Simulation summary

rev-vdW-DF2 run on the reaction SiH3N(CH3)2* → SiH2N(CH3)2* + H* on Mo/Si-terminated tetragonal MoSi2(110) finished: Si-H distance in the transition state (breaking bond) = 1.92 Å, magnitude of the transition state's imaginary frequency (rigid slab) = 54 cm-1, net Bader charge on the adsorbate in the transition state = -0.38 e, zero-point correction to the forward barrier = 0.00 eV
rev-vdW-DF2 run on formation of SiH3SiHSiH3* and H* from Si3H8* on the Co/Si-terminated CoSi(100) slab with CO preadsorbed at a surface density of 3.4 nm⁻², 1.17 nm² cell (remark: the barrier may be too low, as DFT didn't follow the whole path) finished: Si-H distance in the transition state (breaking bond) = 2.41 Å, magnitude of the transition state's imaginary frequency (rigid slab) = 409 cm-1, net Bader charge on the adsorbate in the transition state = 0.04 e, zero-point correction to the forward barrier = -0.04 eV
rev-vdW-DF2 run on dissociation of adsorbed SiH3Cl into adsorbed SiH2Cl and H on the Cl-covered, Si-terminated CoSi2(111) surface (9.9 Cl nm⁻²), 1.12 nm² cell (remark: the layer has a lower arrangement that the search missed; the surface itself rearranges; the layer rearranges into a higher form than its reference, and a lower one may exist; may include a further rebuilding of the surface; DFT didn't follow the whole path) finished: Si-H distance in the transition state (breaking bond) = 2.01 Å, magnitude of the transition state's imaginary frequency (rigid slab) = 961 cm-1, net Bader charge on the adsorbate in the transition state = -0.17 e, zero-point correction to the forward barrier = -0.06 eV